First-principles data

With the study of a defect in HSE06 (with r2SCAN's lattice and size correction), we obtain for the Al_Be defect in As1 Be1 Mg1 N3 [Cc] a HSE06 aluminum donor ionization energy of 1.17 eV, an acceptor transition level of the defect above the valence band maximum (HSE06) of 3.74 eV and a distance of the deepest charge transition level from the closer band edge, calculated with HSE06 of 1.17 eV.